Simulation summary

| Compound | System | Theory | Remark | Result |
|---|---|---|---|---|
| C dangling bond back-bonded to three Si atoms near the interface of SiO2 on the polar (0001) and (000-1) faces of 4H-SiC | 0.8 Å into the 4H-SiC from interface 2, the C face, (000-1), of 4H-SiC against SiO2, total charge +1, reaction: C-H → bare C + H on a nearby anion | HISS | one path at one site in one model; the products have a lower arrangement; the same calculation in HSE06 missed its lab check | reverse barrier 0.81 eV |
| gas-phase dissociative electron attachment e⁻ + IrCp(NCMe) → Ir(NCMe)⁻ (rearranged) + Cp | NCMe: acetonitrile | B2GP-PLYP-D3(BJ)//ωB97X-D3(BJ) | not checked against measurements; a ground state's spin is unsure | thermodynamic threshold energy at 0 K 3.82 eV |